Computed values

| Crystal | Symmetry | Functional | Remark | ΔHf [eV per atom] |
|---|---|---|---|---|
| Zr3HfC | Pm-3m | SCAN | - | -0.31 |
| TaIrCu2 | I4/mmm | DFT (r2SCAN) | - | -0.19 |
| CuScOS | R-3m | MACE-MPA-0 (machine-learned potential) | - | -1.97 |
| SrBeSbH | P3m1 | PET-OMAD-S (machine-learned potential) | - | -0.64 |
| In4NP3 | R3m | DFT-PBEsol | - | -0.03 |
| As2SnSe5 | P1 | TM | doubtful: it includes the strain energy of another functional's geometry | -0.15 |
| PtLuP | P-6m2 | PET-OMAD-S (machine-learned potential) | - | -1.29 |
| SnInMg6 | P-6m2 | DFT-PBEsol | - | -0.12 |
| ZnMo4SiC2 | P-6m2 | optB88-vdW | doubtful: it includes the strain energy of another functional's geometry | -0.07 |
| Ag2MgGeTe4 | I-42m | hybrid DFT (HSE06) | - | -0.37 |
| RuIrNi2Si8 | P4/mmm | DFT-PBEsol | - | -0.48 |
| Cu3ZnO4 | Pmm2 | r2SCAN+rVV10 | - | -0.89 |
| Ni2ZrP2 | I4/mmm | MACE-MPA-0 (machine-learned potential) | - | -0.86 |
| Y3Sc4N7 | R3m | vdW-DF3-opt2 | doubtful: it includes the strain energy of another functional's geometry | -2.03 |
| ZnAgIn2 | P4mm | hybrid DFT (HSE06) | doubtful: it includes the strain energy of another functional's geometry | 0.03 |
| ScAlSn | I4/mmm | PET-OMat-S (machine-learned potential) | - | -0.44 |
| Ni6BSi2 | P-62m | r2SCAN+rVV10 | - | -0.48 |
| ordered Mg0.5Zn0.5SnAs2 | Pc | DFT-PBEsol | - | -0.20 |
| MgVPd2 | P4/mmm | DFT-PBEsol | - | -0.40 |
| V6N2O | P-31m | DFT-PBEsol | - | -1.11 |
| ZrAg3NaTe4 | P-43m | hybrid DFT (HSE06) | - | -0.67 |
| LaNbO4 | I41/a | r2SCAN+rVV10 | - | -3.47 |
| ordered Ba2Zn0.5Cd0.5 | Cmmm | hybrid DFT (HSE06) | - | -0.18 |
| Hg4Cd2STe5 | P3m1 | AM05 | doubtful: it includes the strain energy of another functional's geometry | -0.22 |
| HfMoC | P31m | DFT-PBEsol | - | -0.49 |
| CuNi2Mo | P4/mmm | WC | - | -0.02 |
| BiScSr2O6 | R-3 | hybrid DFT (HSE06) | - | -2.48 |
| Bi2TeO6 | Ccce | r2SCAN+D4 | - | -1.22 |
| CaZnOTe | P63mc | DFT (r2SCAN) | - | -1.79 |
| ordered Hf1.5Zr1.5Rh2Cu | I4/mmm | OFR2 | - | -0.58 |
| Y3CuPd2In3 | P-6 | DFT-PBEsol | - | -0.72 |
| ZnGa2Se3Te | P1 | DFT (LDA) | - | -0.55 |